Computed values

MS2 predicts that NbReSi (P-62m) has an electronic density of states near the Fermi level (within about 0.2 eV) of 0.687 states/eV per atom.
TPSS predicts that IrTe2 (C2/m) (+2% biaxial (001) strain at constant perpendicular cell length) has an electronic density of states near the Fermi level (within about 0.2 eV) of 0.227 states/eV per atom.
TPSS predicts that ordered ZrSi0.5Ge0.5 (Pmmm) has an electronic density of states near the Fermi level (within about 0.2 eV) of 0.412 states/eV per atom and an avg. Fermi velocity vF of 4.219 10⁵ m/s.
r2SCAN meta-GGA predicts that ordered Sn0.3Ge0.3Si0.4 (Imm2) has an electronic density of states near the Fermi level (within about 0.2 eV) of 0.051 states/eV per atom.